Computed values

crystal	symmetry	functional	result
La3Ge2	#127	r2SCAN meta-GGA	number of electrons in occupied 4p states per Ge atom 2.9; germanium 4p band centre (filled states only, Fermi level at zero) -1.87 eV
PaPuMoO6	P-31c	r2SCAN+U	number of electrons in occupied 6d states per Pa atom 1.6; Pa 6d-band center vs. VBM (occupied states) -4.58 eV; number of electrons in occupied 5f states per Pa atom 1.5; Pa 5f-band center vs. VBM (occupied states) -3.00 eV; number of electrons in occupied 6d states per Pu atom 1.3; Pu 6d-band center vs. VBM (occupied states) -4.25 eV
BaAu3	#47	r2SCAN meta-GGA	number of electrons in occupied 5p states per Ba atom 6.0; barium 5p band centre (filled states only, Fermi level at zero) -13.91 eV; number of electrons in occupied 5d states per Au atom 9.8; gold 5d band centre (filled states only, Fermi level at zero) -4.27 eV
CaPtGaAl2	#107	r2SCAN meta-GGA	number of electrons in occupied 3p states per Al atom 2.2; aluminum 3p band centre (filled states only, Fermi level at zero) -3.62 eV
LaYPd4Ga2	#187	r2SCAN meta-GGA	number of electrons in occupied 4d states per Pd atom 9.3; palladium 4d band centre (filled states only, Fermi level at zero) -3.43 eV; number of electrons in occupied 4s states per Ga atom 1.2; gallium 4s band centre (filled states only, Fermi level at zero) -6.80 eV; number of electrons in occupied 4p states per Ga atom 2.2; gallium 4p band centre (filled states only, Fermi level at zero) -2.90 eV
YbFe4Ge2	P42/mnm	r2SCAN meta-GGA	number of electrons in occupied 5d states per Yb atom 2.3; ytterbium 5d band centre (filled states only, Fermi level at zero) -3.42 eV; number of electrons in occupied 4f states per Yb atom 13.6; ytterbium 4f band centre (filled states only, Fermi level at zero) -0.39 eV; number of electrons in occupied 3d states per Fe atom 6.7; iron 3d band centre (filled states only, Fermi level at zero) -2.75 eV
RbPbIrBr6	P-31c	r2SCAN+rVV10	number of electrons in occupied 4p states per Rb atom 6.0; Rb 4p-band center vs. VBM (occupied states) -10.30 eV; number of electrons in occupied 6s states per Pb atom 2.0; Pb 6s-band center vs. VBM (occupied states) -7.14 eV; number of electrons in occupied 6p states per Pb atom 1.4; number of electrons in occupied 5d states per Ir atom 7.6
Ca3Mg2Au4	#12	r2SCAN meta-GGA	number of electrons in occupied 5d states per Au atom 9.8; gold 5d band centre (filled states only, Fermi level at zero) -4.88 eV
C20H18N8NiS4	#2	r2SCAN+rVV10	number of electrons in occupied 3d states per Ni atom 8.7; Ni 3d-band center vs. VBM (occupied states) -1.90 eV; number of electrons in occupied 2p states per C atom 2.5; C 2p-band center vs. VBM (occupied states) -6.22 eV; number of electrons in occupied 2p states per N atom 3.3; N 2p-band center vs. VBM (occupied states) -5.85 eV
Ag5ZnGa2	#55	r2SCAN meta-GGA	number of electrons in occupied 4d states per Ag atom 9.8; silver 4d band centre (filled states only, Fermi level at zero) -5.24 eV; number of electrons in occupied 3d states per Zn atom 10; zinc 3d band centre (filled states only, Fermi level at zero) -7.80 eV; number of electrons in occupied 4s states per Ga atom 1.5; gallium 4s band centre (filled states only, Fermi level at zero) -6.44 eV
ScHfZnAl	#216	r2SCAN meta-GGA	number of electrons in occupied 3d states per Sc atom 2.0; scandium 3d band centre (filled states only, Fermi level at zero) -1.80 eV; number of electrons in occupied 5d states per Hf atom 3.4; hafnium 5d band centre (filled states only, Fermi level at zero) -2.06 eV; number of electrons in occupied 3d states per Zn atom 9.9; zinc 3d band centre (filled states only, Fermi level at zero) -7.48 eV
Ca2NiCoN2	Pmmm	r2SCAN meta-GGA	number of electrons in occupied 3d states per Ni atom 8.7; Ni 3d-band center vs. VBM (occupied states) -2.10 eV; number of electrons in occupied 3d states per Co atom 7.7; Co 3d-band center vs. VBM (occupied states) -2.00 eV; number of electrons in occupied 2p states per N atom 4.6; N 2p-band center vs. VBM (occupied states) -4.04 eV
Rb3CeY2S6	#12	r2SCAN+rVV10	number of electrons in occupied 3p states per S atom 4.9; S 3p-band center vs. VBM (occupied states) -3.20 eV
C6H8BaO10S2	#2	r2SCAN+rVV10	number of electrons in occupied 5p states per Ba atom 6.0; Ba 5p-band center vs. VBM (occupied states) -11.14 eV; number of electrons in occupied 1s states per H atom 0.4; H 1s-band center vs. VBM (occupied states) -7.24 eV; number of electrons in occupied 2p states per C atom 2.6; C 2p-band center vs. VBM (occupied states) -5.16 eV
Na2AuZn3	#166	r2SCAN meta-GGA	number of electrons in occupied 5d states per Au atom 9.8; gold 5d band centre (filled states only, Fermi level at zero) -4.87 eV; number of electrons in occupied 3d states per Zn atom 10; zinc 3d band centre (filled states only, Fermi level at zero) -7.63 eV
HfTiSn	#189	r2SCAN meta-GGA	number of electrons in occupied 5d states per Hf atom 3.2; hafnium 5d band centre (filled states only, Fermi level at zero) -1.65 eV; number of electrons in occupied 3d states per Ti atom 2.9; titanium 3d band centre (filled states only, Fermi level at zero) -1.23 eV; number of electrons in occupied 5s states per Sn atom 1.3; tin 5s band centre (filled states only, Fermi level at zero) -8.19 eV
DyAu3Al7	#167	r2SCAN meta-GGA	number of electrons in occupied 5d states per Dy atom 2.3; dysprosium 5d band centre (filled states only, Fermi level at zero) -2.54 eV; number of electrons in occupied 5d states per Au atom 9.5; gold 5d band centre (filled states only, Fermi level at zero) -6.16 eV; number of electrons in occupied 3p states per Al atom 2.3; aluminum 3p band centre (filled states only, Fermi level at zero) -3.86 eV
PtAgBi	#216	r2SCAN meta-GGA	number of electrons in occupied 6p states per Bi atom 3.2; bismuth 6p band centre (filled states only, Fermi level at zero) -3.56 eV
Ba4Ag	Pm-3m	r2SCAN meta-GGA	number of electrons in occupied 5p states per Ba atom 6.0; barium 5p band centre (filled states only, Fermi level at zero) -14.83 eV; number of electrons in occupied 4d states per Ag atom 9.9; silver 4d band centre (filled states only, Fermi level at zero) -5.25 eV
Ca2YFe4SbO12	#2	r2SCAN+U	number of electrons in occupied 4d states per Y atom 1.1; Y 4d-band center vs. VBM (occupied states) -3.13 eV; number of electrons in occupied 3d states per Fe atom 5.7; Fe 3d-band center vs. VBM (occupied states) -5.29 eV; number of electrons in occupied 5s states per Sb atom 0.7; Sb 5s-band center vs. VBM (occupied states) -8.62 eV
YPd4CuAl2	#166	r2SCAN meta-GGA	number of electrons in occupied 3p states per Al atom 2.2; aluminum 3p band centre (filled states only, Fermi level at zero) -3.42 eV
YbMg2Sb2	#164	r2SCAN+rVV10	number of electrons in occupied 5d states per Yb atom 1.7; number of electrons in occupied 4f states per Yb atom 13.9; ytterbium 4f band centre (filled states only, Fermi level at zero) -0.18 eV; number of electrons in occupied 5s states per Sb atom 1.6; antimony 5s band centre (filled states only, Fermi level at zero) -10.11 eV; number of electrons in occupied 5p states per Sb atom 4.5
Ca3MgAg8	#160	r2SCAN meta-GGA	number of electrons in occupied 4d states per Ag atom 9.9; silver 4d band centre (filled states only, Fermi level at zero) -5.01 eV
LaOsSi	#129	r2SCAN meta-GGA	number of electrons in occupied 5d states per La atom 2.2; lanthanum 5d band centre (filled states only, Fermi level at zero) -2.07 eV; number of electrons in occupied 4f states per La atom 0.2; lanthanum 4f band centre (filled states only, Fermi level at zero) -1.82 eV; number of electrons in occupied 5d states per Os atom 7.1; osmium 5d band centre (filled states only, Fermi level at zero) -2.66 eV
Cs2PdI6	I4/mmm	r2SCAN+rVV10	number of electrons in occupied 5p states per Cs atom 6.0; Cs 5p-band center vs. VBM (occupied states) -7.61 eV; number of electrons in occupied 4d states per Pd atom 9.1; Pd 4d-band center vs. VBM (occupied states) -2.53 eV; number of electrons in occupied 5p states per I atom 5.3; I 5p-band center vs. VBM (occupied states) -1.63 eV
ZrCoRhSi2	#119	r2SCAN meta-GGA	number of electrons in occupied 3p states per Si atom 2.9; silicon 3p band centre (filled states only, Fermi level at zero) -4.26 eV
Ca2CrRuO6	#14	r2SCAN+U	number of electrons in occupied 3d states per Cr atom 4.1; Cr 3d-band center vs. VBM (occupied states) -2.62 eV; number of electrons in occupied 4d states per Ru atom 5.6; Ru 4d-band center vs. VBM (occupied states) -4.48 eV; number of electrons in occupied 2p states per O atom 5.1; O 2p-band center vs. VBM (occupied states) -3.28 eV
Gd2Co2Hg	#65	r2SCAN meta-GGA	number of electrons in occupied 5d states per Gd atom 2.4; gadolinium 5d band centre (filled states only, Fermi level at zero) -2.13 eV; number of electrons in occupied 4f states per Gd atom 7.0; gadolinium 4f band centre (filled states only, Fermi level at zero) -5.34 eV; number of electrons in occupied 3d states per Co atom 7.8; cobalt 3d band centre (filled states only, Fermi level at zero) -2.32 eV
CsCaInSe3	Cmcm	r2SCAN+rVV10	number of electrons in occupied 5p states per Cs atom 6.0; Cs 5p-band center vs. VBM (occupied states) -7.91 eV; number of electrons in occupied 5s states per In atom 1.0; In 5s-band center vs. VBM (occupied states) -5.82 eV; number of electrons in occupied 5p states per In atom 1.7; number of electrons in occupied 4p states per Se atom 5.0
Pd2CrTe6	#12	r2SCAN+rVV10	number of electrons in occupied 5p states per Te atom 4.2; tellurium 5p band centre (filled states only, Fermi level at zero) -2.90 eV
LaNi4Si	#65	r2SCAN meta-GGA	number of electrons in occupied 3p states per Si atom 3.2; silicon 3p band centre (filled states only, Fermi level at zero) -4.17 eV
Pd7InSe2	I4/mmm	r2SCAN meta-GGA	number of electrons in occupied 4p states per Se atom 4.3; selenium 4p band centre (filled states only, Fermi level at zero) -5.45 eV